rhombohedral CaHfO2 (#160) by MACE-MPA-0 (machine-learned potential) → lowest zone-center optical phonon frequency (negative if imaginary) 95.27 1/cm
tetragonal Mg2O3Zn (#139), +1.6% uniaxial strain along [100], other dimensions held by DFT-LDA → lowest zone-center optical phonon frequency (negative if imaginary) 164.9 1/cm
monoclinic GeIrPdSi (#6) by SevenNet-0 (machine-learned potential) → lowest zone-center optical phonon frequency (negative if imaginary) 53.80 1/cm
HfV2MoN4 (P2/m) by SevenNet-l3i5 (machine-learned potential) → lowest zone-center optical phonon frequency (negative if imaginary) -161.0 1/cm
orthorhombic Ga2S2Se2Zn (#35) by DFT-LDA → lowest zone-center optical phonon frequency (negative if imaginary) 81.76 1/cm
hexagonal O3Re (#182), +3% biaxial strain in the (0001) plane by DFT (PBE) → lowest zone-center optical phonon frequency (negative if imaginary) 207.6 1/cm
InAl2N3 (P3m1), on the lattice of GaAl2N3 by r2SCAN meta-GGA → lowest zone-center optical phonon frequency (negative if imaginary) 93.42 1/cm, mean clamped-ion dielectric constant 4.878
trigonal CaMgTe2 (#156), +3.6% biaxial strain in the (0001) plane, other dimensions held by DFT (PBEsol) → lowest zone-center optical phonon frequency (negative if imaginary) 35.59 1/cm, mean clamped-ion dielectric constant 4.956, n_avg (long-wavelength limit, mean over directions) 2.226
CuO2Sn, 2D sheet, +1.6% biaxial strain in its plane by PET-OMAD-S (machine-learned potential) → lowest zone-center optical phonon frequency (negative if imaginary) 152.2 1/cm
rhombohedral Co4Ge3Si (#146) by PET-OMat-S (machine-learned potential) → lowest zone-center optical phonon frequency (negative if imaginary) 140.8 1/cm
monoclinic MoNbS2Se2 (#6) by GFN1-xTB (tight binding) → lowest zone-center optical phonon frequency (negative if imaginary) 104.8 1/cm
orthorhombic CN2Nb3 (#38) by PET-OMat-S (machine-learned potential) → lowest zone-center optical phonon frequency (negative if imaginary) 192.1 1/cm
tetragonal HfO4Zr (#115), +1.6% uniaxial strain along [110] by DFT (PBE) (remark: doubtful) → lowest zone-center optical phonon frequency (negative if imaginary) 14.95 1/cm
tetragonal Al2AsBi (#115) by SevenNet-l3i5 (machine-learned potential) → lowest zone-center optical phonon frequency (negative if imaginary) 57.64 1/cm
BiAsSe2Te (R3m), on the lattice of BiSbSe2Te by PET-OMAD-S+D3(BJ) (machine-learned potential) → lowest zone-center optical phonon frequency (negative if imaginary) 57.24 1/cm
rhombohedral AgCl2Na (#160) by DFT (PBEsol) → lowest zone-center optical phonon frequency (negative if imaginary) 23.74 1/cm, mean clamped-ion dielectric constant 2.957, n_avg (long-wavelength limit, mean over directions) 1.720